1. TiSi2 (titanium disilicide) [Fddd, #70], chlorine at the silicon position, a shortest, b intermediate, c longest: r²SCAN (remark: not checked against measurements; a lower pair with a displaced host atom isn't counted) formation energy relative to that of Cl's most stable site (extreme Si-rich limit, where a native defect costs no energy) 0.31 eV